{"compound": "TiN(111) with a full monolayer of O at the next-layer N lattice sites and 1/3 ML H bonded to O", "system": "reaction Ru(tmm)(CO)3 → Ru(tmm)(CO)2* + CO (Ru(tmm)(CO)3 = tricarbonyl(trimethylenemethane)ruthenium) at a full inhibitor layer of 3-hexyne (bound by hexyne + H* → C6H11*; 3.1 per nm²), 1.62 nm² cell, gas at 10 Pa", "method": "transition-state theory on rev-vdW-DF2//r2SCAN+rVV10", "remark": "not checked against measurements; from a constrained structure, not a true saddle; with estimated vibrations", "base-10 logarithm of the unimolecular rate constant from the adsorbed state in s⁻¹ at 250 °C": -44.2}
{"compound": "a-HfO₂/O-MoH(C₅H₅)₂* with 6.7 OH nm⁻², formed via O-H* + MoCp2H2 → O-MoH(C₅H₅)₂* + H₂", "system": "reaction MoH(C5H5)2* + H2 → MoH2(C5H5)* + CpH, 1.19 nm² cell, gas at 10 Pa", "method": "transition-state theory on ωB97M-V//r2SCAN+rVV10", "remark": "not checked against measurements; a lower path may exist; one patch of a glass that a learned potential made; the reference surface relaxed to a lower form; with estimated vibrations", "base-10 logarithm of the unimolecular rate constant from the adsorbed state in s⁻¹ at 250 °C": -7.8}